Simulation summary

Q: What does PBEsol ΔSCF on r2SCAN geometries give for N on O's site next to Zr on Hf's site in monoclinic HfO2 (space group P21/c) (charge -1, on the O site with 4 Hf at 2.14 to 2.25 Å, atom: N with 3 Hf at 2.10 to 2.16 Å, 1 Zr at 2.17 Å and 4 O at 2.58 to 2.70 Å, part of the defect) (remark: such values missed their lab check)?
A: The N 1s XPS chemical shift vs. N on the O site (q = -1) is 0.01 eV.

Task: estimate the r2SCAN+rVV10 result for the band of the symmetric C-H stretch of CH3 bonded to Ru (one mode per cell) at the reacting site after the step InMe3 → InMe2* + Me* on Ru(0001), with a quarter layer of O in hcp hollows (2×2) (1.0 nm² cell) (remark: such values missed their lab check in r2SCAN+rVV10; the product may have lower forms).
Answer: vibrational frequency in the harmonic approximation 2935 cm⁻¹, band position with Morse anharmonic correction 2802 cm⁻¹ and harmonic wavenumber after deuteration (H → D) 2100 cm⁻¹

Q: What does r2SCAN+rVV10 give for parallel bilayer MgBr$_2$ with AbC BcA stacking (anion positions in capital letters, lowest atomic plane first) (remark: not checked against measurements)?
A: The energy difference ΔE from the AbC AbC configuration is 0.92 meV per unit cell.

Q: What does transition-state theory with Eckart tunneling on PW6B95-D3(BJ)//ωB97X-D3(BJ) give for the metathesis reaction GeH$_3$Cl + BH$_3$ → GeH$_4$ + BH$_2$Cl in the gas phase (remark: not checked against measurements)?
A: The log₁₀ of the rate coefficient in cm³ molecule⁻¹ s⁻¹ at 100 °C in the high-pressure limit is -17.4, the log₁₀ of the rate coefficient in cm³ molecule⁻¹ s⁻¹ at 200 °C in the high-pressure limit is -16.4, the log₁₀ of the rate coefficient in cm³ molecule⁻¹ s⁻¹ at 300 °C in the high-pressure limit is -15.7 and the log₁₀ of the rate coefficient in cm³ molecule⁻¹ s⁻¹ at 400 °C in the high-pressure limit is -15.2.

Task: estimate the r²SCAN result for an O atom (bonded to 1 Ga and 3 Zn at 1.85 to 2.08 Å) in amorphous Ga-Zn oxide (Ga:Zn = 1:1) (defect-free, quenched sample 8) (remark: such values missed their lab check; a learned potential made the glass).
Answer: ¹⁷O quadrupole coupling C_Q (eQV_zz/h) -3.24 MHz and electric-field-gradient (EFG) asymmetry η 0.42

Q: What does PW6B95-D3(BJ)//ωB97X-D3(BJ) give for the metathesis reaction NiCl$_2$ + AlI$_3$ → NiClI + AlClI$_2$ in the gas phase (remark: not checked against measurements)?
A: The enthalpy change of the reaction at 298 K is -28.5 kJ mol⁻¹.

Q: What does r2SCAN+rVV10 give for adsorbed SiF$_2$ on a bare monoclinic ZrO$_2$ ($\bar{1}$11) surface (not dissociated, surface concentration 0.75E14 cm-2) (remark: electrons probably enter the slab's conduction band, so it's sensitive to the cell and method; a bond of the surface opens)?
A: The minimum F-Zr distance between adsorbate F and surface Zr is 2.58 angstrom, the minimum Si-O distance between adsorbate Si and surface O is 1.58 angstrom and the largest Δr(Si–F) upon adsorption is 0.029 angstrom.

Q: What does PBEsol on HSE06 geometries give for the Si-vacancy pair ($\mathrm{Si_{Ga}}$–$\mathrm{V_{Ga}}$) in 3C-gallium phosphide (charge -1, spin 1/2, about C1 symmetry, nucleus: Ga with 4 P at 2.35 to 2.38 Å, 2.35 Å from the atom with the most spin)?
A: The net spin within the atom's Voronoi cell is 0.011 electrons.

Q: What does RPBE//r2SCAN+rVV10 give for the reaction O-Zr(NMe2)3* + NH2 → O-Zr(NMe2)2(NMeCH2)* + NH3 (hydrogen abstraction by a radical; following O-H* + Zr(NMe2)4 → O-Zr(NMe2)3* + HNMe2; the grafted Zr is bonded to one O and one OH of the surface) on low-cristobalite SiO$_2$(101) with 4.9 single silanol groups per square nanometre (cell cross-section 1.63 nm² parallel to the surface) (remark: not checked against measurements; a lower path may exist; depends on whether the radical takes a hydrogen bond; the starting surface has a lower form)?
A: The ΔE‡ (from the adsorbed state) is -0.02 eV, the E$_{TS}$ − E(separated reactants) is -0.07 eV, the reverse activation energy from the adsorbed products is 0.94 eV and the energetic span δE, max(E$_j$ − E$_i$) with state j after state i, desorption included is 0.00 eV.

Task: estimate the r²SCAN result for Ni-for-Cu substitution at the coincidence-site-lattice interface of θ-CuAl$_2$(001) (Al-terminated) and TaN(0001) (WC-type, Ta-terminated) (1.08 nm² of interface per solute atom, surface cell ratio 3:15, relative rotation 15°, residual TaN strain 0.1% / -3.7%) (remark: not checked against measurements; an idealized interface, with no sites tried inside the TaN).
Answer: E$_{seg}$,min (from a substitutional site in bulk CuAl$_2$, negative if bound) -0.22 eV

Q: What does HSE give for a Cr substitutional on B ($\mathrm{Cr_{B}}$) in zinc-blende boron nitride (charge -1, spin 2, about Cs symmetry, nucleus: B with 4 N at 1.51 to 1.58 Å, 2.61 Å from the atom with the most spin, mean of 2 alike) (remark: in a test radical the isotropic part was over 25% off the all-electron value)?
A: The smallest-magnitude principal value of the ¹¹B hyperfine tensor is 3.20 MHz, the ¹¹B principal hyperfine component A$_2$ (intermediate in magnitude) is 3.41 MHz, the largest-magnitude principal value of A(¹¹B) is 6.82 MHz and the core polarisation term of the ¹¹B isotropic HFCC is -0.19 MHz.

Task: estimate the optB88-vdW//rev-vdW-DF2 result for the reaction C2H4* → 2 CH2* on Si-terminated PtSi(011) (axes b < a < c) precovered with 15.8 Si per nm² (1.58 nm² of surface per periodic cell) (remark: not checked against measurements; the surface itself rearranges; the layer rearranges into a higher form than its reference, and a lower one may exist; the search may have missed a lower arrangement of the layer).
Answer: surface reaction energy ΔE, each adsorbate in its own cell 0.21 eV

Task: estimate the r2SCAN ΔSCF on r2SCAN+rVV10 geometries result for an O atom (bonded to H and C, and to Al of the surface; donating an H bond to F) of intact adsorbed acetylacetone (enol) on AlN(0001), with three F for every four top Al atoms (coverage 1.00 per nm²) (remark: not checked against measurements; the slab has an unscreened polarization field; a bond of the surface opens).
Answer: O 1s CLS relative to the O bonded to H and C in gas-phase acetylacetone (Hacac) 1.84 eV, initial-state part of the O 1s shift (relative to O bonded to H and C in gaseous Hacac) 3.12 eV and final-state (screening) part of the O 1s shift (relative to O bonded to H and C in gaseous Hacac) -1.28 eV

Q: What does harmonic transition-state theory on rev-vdW-DF2 give for *CHNC(CH$_3$)NCH → *CHNC(CH$_3$)NC + *H on the Al/Ru-terminated RuAl(110) facet (remark: this method missed its lab check on barriers)?
A: The log10(k$_1$/s⁻¹), forward step, T = 200 °C is 10.7, the log10(k$_1$/s⁻¹), forward step, T = 300 °C is 11.1, the log10(k$_1$/s⁻¹), forward step, T = 400 °C is 11.5 and the log10 of the reverse rate constant in s⁻¹ at 300 °C, per site at unit coverages is 4.8.

Task: estimate the ωB97M-V//r2SCAN+rVV10 result for the ligand transfer F* + Si(CH3)4 → CH3* + SiF(CH3)3, which hands CH3 to a top In atom (originally bonded to 3 O and 3 F) on surface-fluorinated bixbyite In$_2$O$_3$(111) (F coverage: 3.4 atoms/nm²) (simulation cell with a 1.78 nm² cross-section parallel to the surface) (remark: not checked against measurements; the reagent may bind far more strongly at the surface's O).
Answer: pre-reaction adsorption energy, negative for a bound state -0.40 eV

Task: estimate the r2SCAN+rVV10 result for the ligand transfer F* + SiCl2(CH3)2 → Cl* + SiFCl(CH3)2, which hands Cl to a top Hf atom (originally bonded to 6 F) on HfOF$_2$ (amorphous) (simulation cell with a 1.39 nm² cross-section parallel to the surface) (remark: one site of one small amorphous model).
Answer: r(Cl-Hf) at the TS, bond formed 2.46 angstrom, r(Si-F) at the TS, bond formed 1.88 angstrom, r(Si-Cl) at the TS, bond broken 2.59 angstrom, r(F-Hf) at the TS, bond broken 2.08 angstrom and lower bound on the imaginary frequency of the transition state 127 cm⁻¹

Q: What does r2SCAN ΔSCF give for a Zn atom (neighbours O at 1.90, 2.07 and 2.08 Å; H at 1.57 Å; nearest metal In at 3.07 Å; 1.57 Å from the defect) at an O vacancy holding one H (charge -1; as H on metal; the missing O was bonded to 3 In and 1 Zn; nearest metals In at 2.0 Å, In at 2.0 Å, Zn at 2.3 Å, In at 2.7 Å and Zn at 3.2 Å) in In-Ga-Zn oxide (amorphous, 4:2:3 metal atomic ratio) (remark: not checked against measurements; a learned potential made the glass; it may ionize in a larger cell; metals trap two of the electrons, and in HSE06 such forms are almost never as stable as charge +1; without the cell's charged background, about 0.2 eV higher per unit of positive charge)?
A: The Zn 2p core-level binding energy shift relative to the Zn average in the defect-free film is -0.17 eV.

Q: What does r2SCAN ΔSCF on r2SCAN+rVV10 geometries give for a surface Ti atom (bonded to 5 O, and to N of the adsorbate; 0.9 Å below the adsorbate-free surface's top heavy atom) beside reacted Hf(NMe2)4 (split into C6H18HfN3 (on O and Ti) and C2H6N (on Ti)) on clean rutile TiO$_2$(110) (surface coverage 0.87 nm⁻²) (remark: its lab check passed, but had no case like this; other products may be lower; less sure, as electrons probably drifted into a level that the hole pulls down; less sure for a transition metal in a compound)?
A: The Ti 2p3/2 core-level shift with respect to the substrate line is -0.38 eV and the final-state component of the Ti 2p3/2 CLS (referenced to the substrate line) is 0.05 eV.

Task: estimate the HSE result for the Al-Al pair ($\mathrm{Al_{Ge}}$–$\mathrm{Al_{Ge}}$) in argutite (germanium dioxide) (charge 0, spin 1, about Cs symmetry, nucleus: Ge with 6 O at 1.83 to 1.97 Å, 1.97 Å from the atom with the most spin).
Answer: C$_Q$(⁷³Ge) 20.6 MHz, EFG asymmetry (V$_{xx}$ − V$_{yy}$)/V$_{zz}$ 0.03, net spin within the atom's Voronoi cell -0.008 electrons, s-projected spin magnetization within the atom's PAW sphere -0.003 electrons, p contribution to the site's PAW-sphere spin magnetisation -0.007 electrons and d-orbital spin population in the atom's PAW sphere -0.002 electrons

Task: estimate the HSE06 ΔSCF result for an O atom (bonded to 2 Si at 1.62 to 1.64 Å with an angle of 114°; 2.5 Å from the defect's centre; 4.4 Å into the amorphous SiO2 from the interface) at an O vacancy (charge 0; 5.7 Å into the amorphous SiO2 from the interface) in a stack of orthorhombic-phase (100) Hf$_{0.5}$Zr$_{0.5}$O$_2$ on top of a-SiO$_2$ (remark: atoms' shifts narrowly missed their lab check; one small model of the interface; the alloy is an ordered stand-in; includes this model's interface dipole).
Answer: ΔE$_B$(O 1s) relative to the mean defect-free o-Hf$_{0.5}$Zr$_{0.5}$O$_2$ line 1.30 eV

Q: What does HSE give for Ru on Al's site in InAlP2 (space group P-4m2)?
A: The most positive thermodynamically stable charge state is 1 e.

Task: estimate the ωB97M-V//ωB97X-D3(BJ) result for the gas-phase dissociative electron attachment e⁻ + TeMePh → TePh⁻ + CH3 (remark: not checked against measurements).
Answer: thermodynamic threshold energy at 0 K 0.09 eV

Q: What does HSE give for near-interfacial O_i defect in an a-HfO$_2$/a-SiO$_2$ stack (z = 5.3 Å into a-HfO$_2$ (z = 0 at interface 1), nearest bonded atoms 2 O at q = +2 and 3 Hf at q = -2) (remark: one site in one model)?
A: The total spin magnetisation in charge state +2 is 0.00 μ_B, the shortest bond length of the O atom, to O, charge state +2 is 1.388 angstrom and the IAO charge of the O atom, charge state +2 is 0.00 e.

Q: What does r2SCAN ΔSCF on r2SCAN+rVV10 geometries give for a C atom (bonded to 3 H and C) of intact adsorbed EtOH on α-Al$_2$O$_3$ with a hydroxylated (1$\bar{1}$02) facet carrying terminal OH at 4.1 nm⁻² and bridged OH at 4.1 nm⁻² (surface coverage 0.82 nm⁻²) (remark: not checked against measurements)?
A: The C 1s BE shift relative to the free EtOH molecule (C bonded to 3 H and C) is -0.40 eV, the initial-state part of the C 1s shift (relative to C bonded to 3 H and C in gaseous EtOH) is 0.62 eV and the final-state (screening) part of the C 1s shift (relative to C bonded to 3 H and C in gaseous EtOH) is -1.02 eV.